Task: estimate the r2SCAN result for an O atom (bonded to 1 In, 1 Ga and 1 Zn at 1.82 to 2.16 Å) in amorphous In-Ga-Zn oxide (In:Ga:Zn = 2:2:1) (defect-free, quenched sample 1) (remark: such values missed their lab check; a learned potential made the glass).
Answer: quadrupole coupling C_Q of ¹⁷O 4.36 MHz and field-gradient asymmetry η 0.61